Calculated properties

| Crystal | Space group | System | Functional | Result |
|---|---|---|---|---|
| manganese zinc gallium germanide (Mn2ZnGaGe2) | Cmcm | - | AM05 | total magnetic moment per atom 0.66 μ_B/atom |
| Hf2CrIn | P4/mmm | +1.6% uniaxial strain along [100] | rev-vdW-DF2 | average volume per atom 18.9 Å³ per atom |
| C2F6O3 | P-1 | - | DD-RSH-CAM | calculated E_g^dir 13.22 eV |
| Mo2S2SeTe | Cm | under biaxial strain of +2% in the (100) plane | PET-OMAD-S+D3(BJ) (machine-learned potential) | average volume per atom 18.7 Å³ per atom |